r²SCAN+rVV10 predicts that SnP2Se6 (R3, no. 146) (at 600 kelvin) has a frequency below which heat is carried in 100 nm grains (50%) of 36 cm-1 and a frequency below which heat is carried in 100 nm grains (90%) of 96 cm-1.
r²SCAN+U gives nickelaustinite (CaNi(AsO4)(OH)) (at 600 kelvin) a frequency below which heat is carried in 100 nm grains (50%) of 70 cm-1 and a frequency below which heat is carried in 100 nm grains (90%) of 149 cm-1.
DFT (r2SCAN) gives La3AlVS7 (P6_3, no. 173) (at 300 kelvin) a frequency below which heat is carried in 100 nm grains (50%) of 47 cm-1 and a frequency below which heat is carried in 100 nm grains (90%) of 141 cm-1.
DFT (r2SCAN) gives Sr3Al4O9 (P-1, no. 2) (at 300 kelvin) a frequency below which heat is carried in 100 nm grains (50%) of 59 cm-1 and a frequency below which heat is carried in 100 nm grains (90%) of 267 cm-1.
DFT (r2SCAN) gives LaAsO3 (P2_1/c, no. 14) (at 300 kelvin) a frequency below which heat is carried in 100 nm grains (50%) of 60 cm-1 and a frequency below which heat is carried in 100 nm grains (90%) of 199 cm-1.
DFT (r2SCAN) predicts that SnIrS (P21/c) (at 300 K) has a frequency below which heat is carried in 100 nm grains (50%) of 67 cm-1 and a frequency below which heat is carried in 100 nm grains (90%) of 111 cm-1.
r²SCAN+rVV10 gives SrGa2Te4 (Cccm, no. 66) (at 300 kelvin) a frequency below which heat is carried in 100 nm grains (50%) of 39 cm-1 and a frequency below which heat is carried in 100 nm grains (90%) of 104 cm-1.
DFT (r2SCAN) gives α-Ta5Si3 (I4/mcm) (at 300 K) a frequency below which heat is carried in 100 nm grains (50%) of 82 cm-1 and a frequency below which heat is carried in 100 nm grains (90%) of 184 cm-1.
DFT (r2SCAN) predicts that CaNbSi2O7 (C2) (at 600 K) has a frequency below which heat is carried in 100 nm grains (50%) of 115 cm-1 and a frequency below which heat is carried in 100 nm grains (90%) of 480 cm-1.
DFT (r2SCAN) predicts that spinel Mg2SiO4 (at 300 kelvin) has a frequency below which heat is carried in 100 nm grains (50%) of 197 cm-1 and a frequency below which heat is carried in 100 nm grains (90%) of 379 cm-1.
DFT (r2SCAN) gives MgSc2O4 (Fd-3m, no. 227) (at 600 kelvin) a frequency below which heat is carried in 100 nm grains (50%) of 117 cm-1 and a frequency below which heat is carried in 100 nm grains (90%) of 325 cm-1.
r²SCAN+U gives Ca2CrNbO6 (P2_1/c, no. 14) (at 300 kelvin) a frequency below which heat is carried in 100 nm grains (50%) of 100 cm-1 and a frequency below which heat is carried in 100 nm grains (90%) of 298 cm-1.
DFT (r2SCAN) gives Na2ZnPt2O6 (C2/m, no. 12) (at 600 kelvin) a frequency below which heat is carried in 100 nm grains (50%) of 81 cm-1 and a frequency below which heat is carried in 100 nm grains (90%) of 191 cm-1.
DFT (r2SCAN) predicts that BaCuTe2O7 (Ama2, no. 40) (at 600 kelvin) has a frequency below which heat is carried in 100 nm grains (50%) of 59 cm-1 and a frequency below which heat is carried in 100 nm grains (90%) of 328 cm-1.
DFT (r2SCAN) predicts that TiIrZnAl (F-43m, no. 216) (at 300 kelvin) has a frequency below which heat is carried in 100 nm grains (50%) of 80 cm-1 and a frequency below which heat is carried in 100 nm grains (90%) of 275 cm-1.
DFT (r2SCAN) predicts that Sr3(BO3)As (P63/mmc) (at 600 K) has a frequency below which heat is carried in 100 nm grains (50%) of 61 cm-1 and a frequency below which heat is carried in 100 nm grains (90%) of 211 cm-1.